Computed values

Ni at the Σ3 (112)[1-10] symmetric tilt grain boundary in fcc Al, one solute atom per 0.78 nm² | r²SCAN (remark: only its sign was checked against measurements; may depend on the cell's size) | change in Griffith work of interfacial separation per solute atom (Rice-Wang, negative if embrittling), solute kept at the site where cleavage finds it: 1.04 eV | ΔW_sep (solute at its as-cleaved surface site): 0.21 J m-2
RuAl (CsCl prototype), Σ3 (111)[1-10] symmetric tilt grain boundary, Ag on Ru site, area per solute atom of 0.62 nm² | GGA-PBEsol (remark: not checked against measurements; the fracture surfaces are metastable) | Rice-Wang strengthening energy per solute atom (positive = strengthening, negative = embrittling), solute in its most stable site on either fracture surface: -2.35 eV
W at the Ir/TaN coincidence phase boundary, (111) plane of Ir against the N-terminated (0001) plane of WC-type TaN, areal solute density 1/1.02 nm⁻², commensurate 16:13 surface cells, θ = 13.9°, ε(TaN) = 2.7%, 2.7% | GGA-PBEsol (remark: the same calculation in r2SCAN missed its lab check; an idealized interface, with no sites tried inside the TaN; the fracture surfaces are metastable) | Rice-Wang strengthening energy per solute atom (positive = strengthening, negative = embrittling), solute remaining on the TaN surface: 1.37 eV
F in an interstice of the coincidence-type interphase boundary between (110)-oriented tetragonal MoSi₂ and (0001)-oriented, N-terminated WC-type TaN, areal solute density 1/0.71 nm⁻², commensurate 4:9 surface cells, θ = 0.1°, ε(TaN) = 2.8%, 2.5% | r²SCAN (remark: this method missed its lab check; an idealized interface, with no sites tried inside the TaN; the fracture surfaces are metastable; the host has moments that may be an artifact) | Rice-Wang strengthening energy per solute atom (positive = strengthening, negative = embrittling), solute remaining on the MoSi₂ surface: -2.28 eV | solute-induced change in the work of separation per unit area, with the solute left on the MoSi₂ fracture surface: -0.52 J m-2
Mn at the Rh/TaN coincidence phase boundary, (111) plane of Rh against the N-terminated (0001) plane of WC-type TaN, areal solute density 1/1.00 nm⁻², commensurate 16:13 surface cells, θ = 13.9°, ε(TaN) = 1.5%, 1.5% | RPBE (remark: the same calculation in r2SCAN missed its lab check; an idealized interface, with no sites tried inside the TaN; the fracture surfaces are metastable) | Rice-Wang strengthening energy per solute atom (positive = strengthening, negative = embrittling), solute remaining on the TaN surface: 0.26 eV
Ni at the coincidence interface of Ir(111) with O-terminated α-quartz SiO2(0001), one solute atom per 0.83 nm², matched at 13:4 surface cells, rotated by 13.9°, SiO2 strained by -0.4% and -0.4% | r²SCAN (remark: this method missed its lab check; an idealized interface, with no sites tried inside the SiO2; the partner has distorted; may depend strongly on the coverage; the fracture surfaces are metastable; the bare oxygen-rich face may have a lower form) | Rice-Wang change in cleavage work per impurity atom (negative when embrittling), impurity left on the Ir side of the cleaved interface: 0.99 eV | Δ(2γ_int), solute on the Ir fracture surface: 0.19 J m-2
Hf atom at the Cu/Ta₂N coincidence interface with Cu(111) parallel to Ta-terminated trigonal Ta₂N(0001), areal solute density 1/0.72 nm⁻², commensurate 13:9 surface cells, θ = 13.9°, ε(Ta₂N) = -1.2%, -1.2% | r²SCAN (remark: this method missed its lab check; an idealized interface, with no sites tried inside the Ta2N; the conductor would break within itself first) | Rice-Wang strengthening energy per solute atom (positive = strengthening, negative = embrittling), solute remaining on the Ta₂N surface: 0.43 eV | solute-induced change in the work of separation per unit area, with the solute left on the Ta₂N fracture surface: 0.10 J m-2
interstitial O at the coincidence interface of Si-terminated CoSi2(111) with N-terminated WC-type TaN(0001), one solute atom per 0.86 nm², matched at 7:12 surface cells, rotated by 10.9°, TaN strained by -2.2% and -2.2% | GGA-PBEsol (remark: the same calculation in r2SCAN missed its lab check; an idealized interface, with no sites tried inside the TaN; a lower structure may exist; the clean interface may be only metastable; the fracture surfaces are metastable; a lower, rearranged form isn't counted; the conductor would break within itself first) | Rice-Wang strengthening energy per solute atom (positive = strengthening, negative = embrittling), solute remaining on the CoSi₂ surface: 0.16 eV
Cl at the coincidence interface of Cu(111) with W(110), one solute atom per 1.11 nm², matched at 10:8 surface cells, rotated by 5.3°, W strained by -0.3% and -2.3% | RPBE (remark: the same calculation in r2SCAN missed its lab check; an idealized interface, with no sites tried inside the W; the conductor would break within itself first) | Rice-Wang change in cleavage work per impurity atom (negative when embrittling), impurity left on the Cu side of the cleaved interface: -3.16 eV
P on Al sites at the coincidence-matched interface of Si-terminated 3C-SiC(111) with Al₃Sc(111), areal solute density 1/1.16 nm⁻², commensurate 4:13 surface cells, θ = 13.9°, ε(SiC) = 4.1%, 4.1% | GGA-PBEsol (remark: the same calculation in r2SCAN missed its lab check; an idealized interface, with no sites tried inside the SiC; the conductor would break within itself first) | Rice-Wang strengthening energy per solute atom (positive = strengthening, negative = embrittling), solute remaining on the Al₃Sc surface: -0.29 eV
Mn substituting for Al at the coincidence interface of Al-terminated θ-CuAl2(001) with TiN(001), one solute atom per 0.72 nm², matched at 1:4 surface cells, rotated by 0°, TiN strained by 0.3% and 0.3% | r²SCAN (remark: this method missed its lab check; an idealized interface, with no sites tried inside the TiN) | Rice-Wang strengthening energy per solute atom (positive = strengthening, negative = embrittling), solute remaining on the TiN surface: 2.68 eV | solute-induced change in the work of separation per unit area, with the solute left on the TiN fracture surface: 0.60 J m-2
Mo substituting for Ir at the Σ3 (112)[1-10] symmetric tilt grain boundary in CsCl-type IrAl, one solute atom per 0.88 nm² | RPBE (remark: not checked against measurements) | change in Griffith work of interfacial separation per solute atom (Rice-Wang, negative if embrittling), solute kept at the site where cleavage finds it: 1.06 eV
substitutional Mn on a Si site at the C54 TiSi₂(001)/Ti-terminated TiN(111) coincidence interface, solute coverage of one atom per 1.38 nm², surface unit cells matched 7:19, relative rotation 4.2°, -3.1% and -3.6% strain on TiN, a < b < c setting | r²SCAN (remark: this method missed its lab check; an idealized interface, with no sites tried inside the TiN; may depend strongly on the coverage; the host has moments that may be an artifact; the interface was relaxed in a higher electronic state; the conductor would break within itself first) | Rice-Wang strengthening energy per solute atom (positive = strengthening, negative = embrittling), solute remaining on the TiSi₂ surface: -0.47 eV | solute-induced change in the work of separation per unit area, with the solute left on the TiSi₂ fracture surface: -0.05 J m-2
interstitial F at the (112)[1-10] symmetric tilt grain boundary in C11b MoSi₂, area per solute atom of 0.82 nm² | GGA-PBEsol (remark: not checked against measurements; on the faces it's nearly two separate defects) | change in Griffith work of interfacial separation per solute atom (Rice-Wang, negative if embrittling), solute kept at the site where cleavage finds it: -2.88 eV
Ti substituting for Al at the RuAl(110)/Ta-terminated WC-type TaN(0001) coincidence interface, areal solute density 1/1.51 nm⁻², commensurate 6:10 surface cells, θ = 24.7°, ε(TaN) = 1.6%, -0.5% | GGA-PBEsol (remark: the same calculation in r2SCAN missed its lab check; an idealized interface, with no sites tried inside the TaN; the conductor would break within itself first) | Rice-Wang strengthening energy per solute atom (positive = strengthening, negative = embrittling), solute remaining on the RuAl surface: -0.07 eV
P-for-Sc substitution at the coincidence-type interphase boundary between (111)-oriented Al₃Sc and (0001)-oriented Ti, 0.87 nm² of interface per solute atom, supercell with 1:4 surface cells, rotation angle 0°, in-plane strains in Ti of -1.6% and -1.6% | r²SCAN (remark: this method missed its lab check; an idealized interface, with no sites tried inside the Ti; the conductor would break within itself first) | Rice-Wang strengthening energy per solute atom (positive = strengthening, negative = embrittling), solute remaining on the Al₃Sc surface: 1.00 eV | solute-induced change in the work of separation per unit area, with the solute left on the Al₃Sc fracture surface: 0.18 J m-2